DFT results

At the r²SCAN+rVV10 level, a H monomer on Os(0001) shows a minimum adatom–Os distance in the ground-state adsorption geometry of 1.93 Å, an adatom height at the lowest-energy site, relative to the outermost atom of the clean surface of 1.08 Å, a Bader partial charge at the energetically preferred site of -0.27 e, an absolute Hirshfeld spin moment of the adatom at its most stable site of 0.00 Bohr magnetons and a ΔE(hcp − fcc) of 0.064 eV.